DFT results

Formula, Symmetry, System, Method, Work function φ [eV]
bismuth scandium sulfide BiScS2, "R-3m, no. 166", "(10-11) slab, terminated by half a plane of Bi over S", DFT (r2SCAN), 5.0
Gd2Tl intermetallic, "P6_3/mmc, no. 194", "(10-10) slab, terminated by 2 Gd over GdTl", DFT (r2SCAN), 2.9
CaMn4Al8 intermetallic, "I4/mmm, no. 139", "(100) slab, terminated by CaAl4 over Al", DFT (r2SCAN), 4.0
scandium silicide Sc11Si10, "I4/mmm, no. 139", "(101) slab, terminated by Sc over 2 Si", DFT (r2SCAN), 4.0
MgB12C2, Imma, "(010) surface, ending in half a plane of Mg over BC", DFT (r2SCAN), 4.1
lanthanum magnesium antimonide La6Mg23Sb, "Fm-3m, no. 225", "(111) slab, terminated by 3 Mg over Mg", DFT (r2SCAN), 3.4
DyAuAl intermetallic, "Pnma, no. 62", "(101) slab, terminated by Dy2Au over Al", DFT (r2SCAN), 3.2
ZrRhSn, P-62m, "(0001) surface, ending in Rh2Sn3 over Zr3Rh", DFT (r2SCAN), 4.6
yttrium iron silicide YFe4Si, "Cmmm, no. 65", "(010) slab, terminated by YSi over Fe", DFT (r2SCAN), 3.1
SrGaAl intermetallic, "P-6m2, no. 187", "(10-10) slab, terminated by half a plane of Sr over Ga", DFT (r2SCAN), 2.6
Pt2Mo-type Ni2V, -, "(110) slab, terminated by Ni2V over Ni2V", DFT (r2SCAN), 5.0
Mn2Co21B6, Fm-3m, "(111) surface, ending in Co over Mn", DFT (r2SCAN), 4.6